{"formula": "Zr4TiN5", "sg": "I4/m", "case": "neutral Zr vacancy, 30-atom cell, from the pure elements", "xc": "HSE06", "remark": "doubtful: it includes the strain energy of another functional's geometry", "formation energy [eV]": 2.56}
{"formula": "CoNi2Cu", "sg": "P4/mmm, tetragonal", "case": "neutral Ni_Co center, 32-atom supercell, referenced to the pure elements", "xc": "PBEsol", "formation energy [eV]": 0.05}
{"formula": "Pt3TeS2Se3", "sg": "Cm", "case": "neutral S vacancy (site 2 of 2), 27-atom cell, from the pure elements", "xc": "rev-vdW-DF2", "remark": "doubtful: it includes the strain energy of another functional's geometry", "formation energy [eV]": 1.67}
{"formula": "InGa4BAs6", "sg": "P-4m2, tetragonal", "case": "neutral V_As center (next to 2 B and 2 Ga), 24-atom supercell, referenced to the pure elements", "xc": "r²SCAN+rVV10", "formation energy [eV]": 3.37}
{"formula": "Si6Ge5Sn", "sg": "P-4m2, tetragonal", "case": "neutral H_i center, 24-atom supercell, referenced to the pure elements", "xc": "MACE-MPA-0 (machine-learned potential)", "formation energy [eV]": 0.85}
{"formula": "CuO", "sg": "P4_2/mmc, tetragonal", "case": "neutral V_O center, in-plane strain: +1.5% biaxial, plane: (001), cell size: 32 atoms, μ_Cu at the Cu-rich limit", "xc": "PET-OMat-S (machine-learned potential)", "formation energy [eV]": 0.73}
{"formula": "Ni3CuAl4", "sg": "Pmmm, orthorhombic", "case": "neutral Ni_Cu center, 32-atom supercell, referenced to the pure elements", "xc": "r²SCAN+rVV10", "formation energy [eV]": -0.86}
{"formula": "CuGa4AlO8", "sg": "F-43m, cubic", "case": "neutral Al_Ga center, 28-atom supercell, referenced to the pure elements", "xc": "PBEsol", "formation energy [eV]": -2.81}
{"formula": "KLaO2", "sg": "P6_3/mmc, hexagonal", "case": "neutral V_K center, 32-atom supercell, referenced to the pure elements", "xc": "PBEsol", "formation energy [eV]": 3.31}
{"formula": "TaNb2W4Mo", "sg": "Pmmm", "case": "neutral W-on-Mo antisite, 32-atom cell, from the pure elements", "xc": "SevenNet-0 (machine-learned potential)", "formation energy [eV]": 0.09}
{"formula": "LaRh2B2N", "sg": "I4/mmm, tetragonal", "case": "neutral V_La center, 30-atom supercell, referenced to the pure elements", "xc": "r²SCAN", "formation energy [eV]": 4.62}
{"formula": "Rb2KTlI4", "sg": "P2/m, monoclinic", "case": "neutral V_Tl center, 32-atom supercell, referenced to the pure elements", "xc": "SOGGA", "remark": "doubtful: it includes the strain energy of another functional's geometry", "formation energy [eV]": 2.02}